Calculated properties

Calculations on the Nb interstitial in diamond cubic Si (charge 0, spin 1/2, about C3v symmetry, nucleus: Nb with 10 Si at 2.45 to 2.81 Å, part of the defect and with the most spin) with DD-PBE0 on HSE06 geometries (remark: sensitive to the k-mesh) yield an integrated spin magnetization in the atom's Voronoi volume of 0.343 electrons.

Calculations on a substitutional Mn impurity at the Si site in 4H-SiC (4H polytype, charge -1, spin 2, on the quasi-cubic site of Si, about Cs symmetry, nucleus: Si with 4 C at 1.83 to 1.90 Å, 3.09 Å from the atom with the most spin, mean of 2 alike, the higher in isotropic coupling's size of 2 such) with PBEsol on HSE06 geometries yield an integrated spin magnetization in the atom's Voronoi volume of 0.030 electrons.